compound	functional	shortest Ta-Ta distance [Å]
asymmetric Σ3 (33-2)/(-1 -1 14) grain boundary with a [1-10] tilt axis in bcc Ta	r2SCAN	2.55